amorphous indium gallium zinc oxide with an atomic ratio of In:Ga:Zn = 1:1:4, O atom (bonded to 1 Ga and 2 Zn; 3.65 Å from the defect) at an O vacancy holding two H (charge +2; as one H on metal and a hydroxyl; the missing O was bonded to 1 In, 1 Ga and 2 Zn; nearest metals Ga at 1.9 Å, Zn at 2.0 Å, In at 2.6 Å, Ga at 3.3 Å and Zn at 3.5 Å) by r²SCAN (remark: not checked against measurements; a learned potential made the glass; the structure isn't a minimum in HSE06; without the cell's charged background, about 0.2 eV higher per unit of positive charge; with the core hole its sign may differ) → ΔE_B(O 1s, initial state) with respect to the pristine-film O average -0.19 eV, initial-state O 1s core-level shift (CLS) from the same atom's binding energy in the pristine structure 0.13 eV
amorphous Ga-Zn oxide (Ga:Zn = 1:1), O atom (bonded to 2 Ga and 1 Zn; 2.69 Å from the defect) at an O vacancy (charge +2; the missing O was bonded to 2 Ga and 1 Zn; nearest metals Ga at 1.9 Å, Zn at 2.0 Å, Ga at 2.7 Å, Ga at 3.3 Å and Zn at 3.4 Å) by r²SCAN (remark: such values missed their lab check; a learned potential made the glass) → ¹⁷O quadrupolar coupling constant C_Q -5.35 MHz, asymmetry η_Q of the quadrupole coupling tensor 0.78
a-InGaZnO₄ model prepared by cooling at 3 K/ps, O atom (bonded to 1 Ga and 2 Zn; 2.83 Å from the defect) at an O vacancy holding one H (charge -1; as H on metal; the missing O was bonded to 2 Ga and 2 Zn; nearest metals Ga at 1.6 Å, Zn at 1.7 Å, Zn at 2.0 Å, Ga at 2.5 Å and Zn at 3.4 Å) by r²SCAN (remark: not checked against measurements; a learned potential made the glass; it may ionize in a larger cell; metals trap two of the electrons, and in HSE06 such forms are almost never as stable as charge +1; without the cell's charged background, about 0.2 eV higher per unit of positive charge; with the core hole its sign may differ) → ΔE_B(O 1s, initial state) with respect to the pristine-film O average -0.52 eV, initial-state O 1s core-level shift (CLS) from the same atom's binding energy in the pristine structure -0.17 eV
Al(CH₃)₂ adsorbed on Al-terminated θ-CuAl₂(001) precovered with 2.2 hexafluoroacetylacetonate groups per square nanometre, 1.83 nm² cell, hfac: hexafluoroacetylacetonate by RPBE//rev-vdW-DF2 (remark: the same calculation in rev-vdW-DF2 missed its lab check on clean surfaces; the layer rearranges into a lower form than its reference; the layer has a lower arrangement that the search missed; the search may have missed a lower arrangement of the layer; the clean surface's cell may differ in width) → shift in adsorption energy vs. the clean surface (positive if weaker) 0.48 eV